Compound, Symmetry, Case, Method, Remark, Result
Rb2OsF6, "P-3m1, No. 164", "neutral Cu in an interstitial position, supercell of 27 atoms", GGA-PBEsol, -, density of states within about 0.4 eV of the Fermi level 0.416 states/eV per atom; spin polarisation near the Fermi level -84.30 %; net spin moment of the cell 5 μB; largest spin moment on one atom 1.141 μB
SrBeF4, "P21/c, No. 14", -, r2SCAN+D3(BJ)-ATM, -, calculated widest gap near the Fermi level 8.517 eV; calculated gap between filled and empty levels 8.517 eV
Ta6AlGe, "Pm-3, No. 200", "As-for-Ge substitution, 1 out of 4", r2SCAN+SOC, -, density of states within about 0.4 eV of the Fermi level 0.977 states/eV per atom
Sn3Ge2Se10, "P-1, No. 2", "neutral Ge-on-Sn antisite defect (site 2 of 2), supercell of 30 atoms", r2SCAN+D3(BJ), -, mean outward shift of the defect site's first shell of neighbours -0.112 Å; largest shift of a host atom 0.127 Å
NaAgV2O4F4, "P2/c, No. 13", "neutral Cu in an interstitial position, 48-atom supercell, referenced to the pure elements", DFT-LDA, doubtful: it includes the strain energy of another functional's geometry, formation energy 1.26 eV
La2Ir3RhSi4, "P-4m2, No. 115", "neutral Ir-on-Rh antisite defect, supercell of 40 atoms", HSE06 hybrid DFT, -, density of states within about 0.4 eV of the Fermi level 0.272 states/eV per atom
CaGa2Al, Pnma, "neutral Ga interstitial, 32-atom cell, from the pure elements", r2SCAN meta-GGA, -, formation energy 0.90 eV
CsYCdBr6, "P312, No. 149", -, HSE06 hybrid DFT, -, volume 41.6 Å³/atom